{"compound": "InGaZnO₄ (amorphous, quench rate = 270 K/ps)", "system": "O atom (neighbours Ga at 1.82 Å (which has 4 O), In at 2.11 Å (5 O), In at 2.12 Å (4 O); 2.46 Å from the defect) at an O vacancy with one H 3.0 Å away (charge 0; as H on metal; the missing O was bonded to 1 In, 1 Ga and 1 Zn; the metals nearest to the vacant site are Zn at 1.7 Å, In at 2.1 Å, Ga at 2.5 Å, Zn at 3.2 Å and Zn at 3.5 Å)", "method": "LAK on r2SCAN geometries", "remark": "not checked against measurements; a learned potential made the glass; this form is never the stable one in HSE06", "¹⁷O isotropic hyperfine coupling constant [MHz]": -39.7, "smallest-magnitude principal value of the ¹⁷O hyperfine tensor [MHz]": -29.4, "principal value of A(¹⁷O) with the second-largest magnitude [MHz]": -29.6, "largest-magnitude principal value of the ¹⁷O hyperfine tensor [MHz]": -60.1}
{"compound": "amorphous ternary oxide containing indium and gallium in a mole ratio of 1 to 5", "system": "O atom (neighbours Ga at 1.83 Å (which has 4 O), Ga at 1.87 Å (3 O), Ga at 1.95 Å (5 O); 3.24 Å from the defect) at an O vacancy holding one H (charge 0; as H on metal; the missing O was bonded to 3 Ga; nearest metals Ga at 1.9 Å, Ga at 1.9 Å, Ga at 2.5 Å, Ga at 3.3 Å and Ga at 3.5 Å)", "method": "LAK on r2SCAN geometries", "remark": "not checked against measurements; a learned potential made the glass; this form is never the stable one in HSE06", "¹⁷O isotropic hyperfine coupling constant [MHz]": -58.5, "smallest-magnitude principal value of the ¹⁷O hyperfine tensor [MHz]": -49.4, "principal value of A(¹⁷O) with the second-largest magnitude [MHz]": -49.7, "largest-magnitude principal value of the ¹⁷O hyperfine tensor [MHz]": -76.4}
{"compound": "amorphous Ga-Zn oxide (Ga:Zn = 2:1)", "system": "O atom (neighbours Ga at 1.83 Å (which has 4 O), Ga at 1.83 Å (3 O), Zn at 1.97 Å (4 O); 2.88 Å from the defect) at an O vacancy (charge +1; the missing O was bonded to 2 Ga and 1 Zn; nearest metals Ga at 1.9 Å, Zn at 2.5 Å, Zn at 2.9 Å, Ga at 3.2 Å and Ga at 3.5 Å)", "method": "HSE06 on r2SCAN geometries", "remark": "not checked against measurements; a learned potential made the glass; this form is never the stable one in HSE06", "¹⁷O isotropic hyperfine coupling constant [MHz]": -76.0, "smallest-magnitude principal value of the ¹⁷O hyperfine tensor [MHz]": -62.0, "principal value of A(¹⁷O) with the second-largest magnitude [MHz]": -63.0, "largest-magnitude principal value of the ¹⁷O hyperfine tensor [MHz]": -103}